Compound	Space group	System	lab value	Theory	Remark	Highest Γ-point phonon frequency [1/cm]
V-Pd compound V₈Pd	I4/mmm	under an applied pressure of 4.5 GPa	-	PET-OMAD-S (machine-learned potential)	without LO-TO splitting	310
Mn2BiS	R-3m	-	-	r2SCAN	without LO-TO splitting	215
InAlPSb	R3m	+2.4% [1-100] uniaxial strain, lateral dimensions fixed	-	PBEsol	doubtful: differences from other cells or methods may come from unequal k-meshes, smearings or other settings; without LO-TO splitting	411
LiCu3	Pm-3m	+2.4% shear strain between [110] and [001]	-	SevenNet-0 (machine-learned potential)	without LO-TO splitting	449
Al₃PNSb	P3m1	-	-	HSE06	without LO-TO splitting	738
Ba₂ZnF₆ (barium zinc fluoride)	P-3m1	-	-	SevenNet-0+D3(BJ) (machine-learned potential)	without LO-TO splitting	430
L12 Ni₃Fe	-	-	-	HSE12s	without LO-TO splitting	305
VSn2S6	R-3	on the lattice of ZrSn2S6	-	HSE06+D3(BJ)	without LO-TO splitting	325
Ba2CuAuO4	P4/mmm	-	-	MACE-MPA-0 (machine-learned potential)	without LO-TO splitting	536
Be3P2	P63/mmc	-	-	r2SCAN	without LO-TO splitting	730
LaCo2SnSi	I4mm	-	-	PBEsol	without LO-TO splitting	390
ScRh₂NiB (scandium rhodium nickel boride)	P4/mmm	(110) plane strained biaxially by -3%	-	MACE-MPA-0 (machine-learned potential)	without LO-TO splitting	637
CsNaS (cesium sodium sulfide)	P4₂/mmc	-	-	GAM	without LO-TO splitting	193
Mg-Ru-In compound MgRuIn	Pmmm	-	-	PET-OMat-S (machine-learned potential)	without LO-TO splitting	296
Ti-Fe-Co-In compound TiFeCoIn	F-43m	-	-	PBEsol	without LO-TO splitting	251
Fe₂CoGe (iron cobalt germanide)	P4/mmm	-	-	HISS	without LO-TO splitting	274
Nb-V-Rh compound Nb₂VRh	P4/mmm	-	-	SG4	without LO-TO splitting	275
K₃Ta₂BiO₉ (potassium tantalum bismuth oxide)	P-3m1	ε_biax = +2.25% in the (0001) plane, all other strains zero	-	MACE-MPA-0 (machine-learned potential)	without LO-TO splitting	749
PtCoO₂ (platinum cobalt oxide)	R-3m	(10-10) plane strained biaxially by +1.5%	unstrained PtCoO2 (delafossite, R-3m): highest zone-centre phonon = 728 cm⁻¹ (A1g, highest of Raman-active modes only, Raman scattering)	HSE06	without LO-TO splitting	739
CaPdF₅ (calcium palladium fluoride)	C2/c	-	-	SevenNet-0 (machine-learned potential)	without LO-TO splitting	558
Al2B5N6P	R3m	+3% biaxial strain in the (0001) plane, other dimensions held	-	PBEsol	without LO-TO splitting	1151
Sc-Pt compound ScPt	Cmcm	-	-	PBEsol	without LO-TO splitting	225
Ba-Sr-Pd-Zn compound BaSrPd₂Zn₂	P-3m1	-	-	PET-OMAD-S (machine-learned potential)	without LO-TO splitting	186
CdHg₆S₇ (cadmium mercury sulfide)	R3m	-	-	SevenNet-0 (machine-learned potential)	without LO-TO splitting	267
SnTe	Pnma	at 1 GPa	-	rVV10	without LO-TO splitting	134
Ta-Zr compound Ta₅Zr	Cmmm	-	-	r2SCAN	without LO-TO splitting	178
Ag₆AsPS₈	Pm	ε_[100] = -2.4%, uniaxial	-	r2SCAN	without LO-TO splitting	516
fluorite-type PtAl₂	-	shear strain of +1.12% between the [001] and [110] directions	-	HSE06	without LO-TO splitting	297
V-Pb compound V₃Pb	Pm-3n	constrained to the V₃Pt lattice	-	PET-OMat-S (machine-learned potential)	without LO-TO splitting	300
VPd3Au2	Cmmm	-	-	r2SCAN	not the ground state; without LO-TO splitting	206
InBiO2	P63/mmc	-	-	r2SCAN	without LO-TO splitting	530
TaNb2Cr2Mo	Cmmm	+1.2% biaxial strain in the (010) plane	-	PBEsol	without LO-TO splitting	253